When tetragonal CuBSe2 (101) with a tetragonal AgInSe2 (101) overlayer is calculated with r2SCAN+rVV10 with HSE06 band edges, the barrier height for holes going from AgInSe2 to CuBSe2 is -0.287 eV and the barrier height for electrons going from CuBSe2 to AgInSe2 is -1.75 eV. When cubic BaF2 (111) with a hexagonal BN (0001) overlayer is calculated with r2SCAN+rVV10 with HSE06 band edges, the barrier height for holes going from BN to BaF2 is 2.34 eV and the barrier height for electrons going from BaF2 to BN is -0.980 eV. When rhombohedral AlF3 (11-20) with a cubic SrF2 (110) overlayer, lattice match 2 is calculated with r2SCAN+rVV10 with HSE06 band edges, the barrier height for holes going from SrF2 to AlF3 is 1.03 eV and the barrier height for electrons going from AlF3 to SrF2 is -0.644 eV. When rhombohedral InF3 (10-14) with a cubic MgS (100) overlayer is calculated with r2SCAN+rVV10 with HSE06 band edges, the barrier height for holes going from MgS to InF3 is 4.00 eV and the barrier height for electrons going from InF3 to MgS is 1.39 eV. When Fm-3m CdF2(110) on P42/mnm ZnF2(110) is calculated with r2SCAN+rVV10 with HSE06 band edges, the barrier height for holes going from CdF2 to ZnF2 is -0.105 eV and the barrier height for electrons going from ZnF2 to CdF2 is -1.03 eV. We ran r2SCAN+rVV10 with HSE06 band edges on hexagonal MoTe2 (0001) with a cubic CdTe (111)A overlayer, lattice match 2 and found that its barrier height for holes going from CdTe to MoTe2 is 0.297 eV and its barrier height for electrons going from MoTe2 to CdTe is 0.380 eV. In the lab, the interface of MoTe2 with CdTe (zincblende) shows a valence band offset of 0.03 eV (MoTe2's edge is the higher, textured CdTe(111) film on MoTe2(0001), photoemission). When Fm-3m KF(100) on Cm AlGa3N4(010) [wurtzite (11-20)] is calculated with r2SCAN+rVV10 with HSE06 band edges, the barrier height for holes going from KF to AlGa3N4 is -4.46 eV and the barrier height for electrons going from AlGa3N4 to KF is 0.204 eV. When tetragonal LuPO4 (100) with a tetragonal MgF2 (110) overlayer is calculated with r2SCAN+rVV10 with HSE06 band edges, the barrier height for holes going from MgF2 to LuPO4 is -1.97 eV and the barrier height for electrons going from LuPO4 to MgF2 is -0.628 eV.